DFT results

In the lab, unstrained HfO2 (phase not stated) shows a thermal conductivity of 1.67 W/(m K) (311 K).
Q: What does PET-MAD-S 1.6 (machine-learned potential) give for HfO$_{2}$ [Pca2$_{1}$] (-3% strain applied along the [001] axis)?
A: The lattice thermal conductivity at 300 K, averaged over x, y and z is 12.74 W m⁻¹ K⁻¹ and the Tr(κ$_{L}$)/3 at 300 K with zero isotopic mass variance is 12.79 W m⁻¹ K⁻¹.